First-principles data

Calculations on a surface O atom (bonded to 2 Hf, and to Si of the adsorbate; 0.7 Å below the adsorbate-free surface's top heavy atom; one of 2 alike) beside the adsorbed product of the step O-H* + Si2Cl6 → O-Si(SiCl3)Cl2* + HCl (SiCl3 = trichlorosilyl) on hydroxylated monoclinic HfO2(001), with 7.6 bridging OH per nm² (coverage 0.95 per nm²) with PBEsol ΔSCF on r2SCAN+rVV10 geometries (remark: its lab check passed, but had no case like this; the product may have lower forms) yield a core-level O 1s binding energy (from the vacuum level of the adsorbate-free surface, calibrated to one measured line) of 535.61 eV and a core-level O 1s binding-energy shift (relative to the substrate's own line) of 0.21 eV.

With HSE06 ΔSCF on r2SCAN+rVV10 geometries, we obtain for a surface O atom (bonded to 2 Ti, and to Mo of the adsorbate; 0.9 Å below the adsorbate-free surface's top heavy atom) beside intact adsorbed MoF6 on hydroxylated anatase TiO2(001), with 4.7 terminal OH per nm² (coverage 0.78 per nm²) (remark: its lab check passed, but had no case like this; the real surface's full reconstruction is left out; at best metastable, as a reacted form is lower) a core-level O 1s binding energy (from the vacuum level of the adsorbate-free surface, calibrated to one measured line) of 537.18 eV and a core-level O 1s binding-energy shift (relative to the substrate's own line) of 1.42 eV.

With r2SCAN ΔSCF on r2SCAN+rVV10 geometries, we obtain for a surface O atom (bonded to Si, and to Sb of the adsorbate; 0.4 Å below the adsorbate-free surface's top heavy atom) beside the adsorbed product of the step O-Sb(NMe2)2* + H2O → O-Sb(NMe2)(OH)* + HNMe2 (earlier: Sb(NMe2)3 binds at O-H and loses NMe2 as HNMe2) on α-cristobalite SiO2(101) with 4.9 single silanols per nm² (coverage 0.61 per nm²) (remark: its lab check passed, but had no case like this; the product may have lower forms; less sure, as electrons probably drifted into a level that the hole pulls down) a core-level O 1s binding energy (from the vacuum level of the adsorbate-free surface, calibrated to one measured line) of 537.20 eV, a core-level O 1s binding-energy shift (relative to the substrate's own line) of -0.77 eV and a final-state (screening) part of the O 1s shift (relative to the substrate's own line) of -0.71 eV.

With r2SCAN ΔSCF on r2SCAN+rVV10 geometries, we obtain for a surface O atom (bonded to H and 3 Zn; donating an H bond to Br; 1.8 Å below the adsorbate-free surface's top heavy atom) beside reacted HBr (split into Br (on Zn) and H (on O)) on wurtzite ZnO(10$\bar{1}$0) fluorinated to 11.9 F/nm² (adsorbate coverage of 0.75 per nm²) (remark: its lab check passed, but had no case like this; the surface is metastable, as it has a lower form; other products may be lower) a core-level O 1s binding energy (from the vacuum level of the adsorbate-free surface, calibrated to one measured line) of 538.82 eV, a core-level O 1s binding-energy shift (relative to the substrate's own line) of 1.65 eV, an initial-state part of the O 1s shift (relative to the substrate's own line) of 0.64 eV and a final-state (screening) part of the O 1s shift (relative to the substrate's own line) of 1.01 eV.

Calculations on a surface O atom (bonded to 3 La, and to Zr of the adsorbate; 0.9 Å below the adsorbate-free surface's top heavy atom) beside the adsorbed product of the step O-H* + ZrCl4 → O-ZrCl3* + HCl on hexagonal La$_{2}$O$_{3}$(0001) hydroxylated to 10.0 OH groups/nm² (adsorbate coverage of 0.83 per nm²) with PBEsol ΔSCF on r2SCAN+rVV10 geometries (remark: its lab check passed, but had no case like this; one of several forms of this termination; the surface is metastable, as it has a lower form; the product may have lower forms; a little less sure, as it converged slowly) yield a core-level O 1s binding energy (from the vacuum level of the adsorbate-free surface, calibrated to one measured line) of 533.33 eV.

With PBEsol ΔSCF on r2SCAN+rVV10 geometries, we obtain for a surface O atom (bonded to H and Ga, and to Ga of the adsorbate; 0.3 Å below the adsorbate-free surface's top heavy atom) beside the adsorbed product of the step O-GaMe2* + O3 → O-GaMe(OOOMe)* (earlier: GaMe3 binds at O-H and loses Me as CH4) on hydroxylated β-Ga2O3(010), with 5.8 terminal OH and 5.8 bridging OH per nm² (coverage 0.73 per nm²) (remark: its lab check passed, but had no case like this; the product may have lower forms) a core-level O 1s binding energy (from the vacuum level of the adsorbate-free surface, calibrated to one measured line) of 537.69 eV and a core-level O 1s binding-energy shift (relative to the substrate's own line) of 1.92 eV.

With PBEsol ΔSCF on r2SCAN+rVV10 geometries, we obtain for a surface O atom (bonded to H and Zr, and to Ta of the adsorbate; donating an H bond to O; 0.9 Å above the adsorbate-free surface's top heavy atom) beside reacted Ta(NMe2)5 (turned into C10H31N5Ta (with H from the slab, on O)) on hydroxylated monoclinic ZrO2(-111), with 4.5 bridging OH per nm² (coverage 0.75 per nm²) (remark: its lab check passed, but had no case like this; other products may be lower) a core-level O 1s binding energy (from the vacuum level of the adsorbate-free surface, calibrated to one measured line) of 535.74 eV and a core-level O 1s binding-energy shift (relative to the substrate's own line) of 0.91 eV.

With r2SCAN ΔSCF on r2SCAN+rVV10 geometries, we obtain for a surface O atom (bonded to H and Al, and to In of the adsorbate; 0.5 Å below the adsorbate-free surface's top heavy atom) beside the adsorbed product of the step O-H* + InMe3 → O-InMe2* + CH4 on am-Al$_{2}$O$_{3}$ with a surface OH concentration of 7.2 per nm² (adsorbate coverage of 0.90 per nm²) (remark: its lab check passed, but had no case like this; one small patch, and a learned potential made the glass; the surface is metastable, as it has a lower form; the product may have lower forms) a core-level O 1s binding energy (from the vacuum level of the adsorbate-free surface, calibrated to one measured line) of 537.27 eV, a core-level O 1s binding-energy shift (relative to the substrate's own line) of 1.24 eV, an initial-state part of the O 1s shift (relative to the substrate's own line) of 0.68 eV and a final-state (screening) part of the O 1s shift (relative to the substrate's own line) of 0.56 eV.